DFT results

## a-InGaZnO₄ (low density, 4.75 g/cc), nearest metal to an H on metal at interstitial H (charge -1)
HSE06 on r2SCAN geometries results
remark: such values missed their lab check; a learned potential made the glass; most sites include a lasting rearrangement of the glass; most sites probably have a lower form
average absolute value of e²qQ/h (C_Q) for ⁶⁷Zn at 7 such sites occupied by zinc: 22.3 MHz
⁶⁷Zn C_Q magnitude (min of 7 Zn sites): 13.2 MHz
greatest magnitude of C_Q = e²qQ/h for ⁶⁷Zn among 7 sites where the species is Zn: 54.4 MHz
⁶⁷Zn C_Q magnitude std. dev. (1σ, 7 Zn sites): 14.5 MHz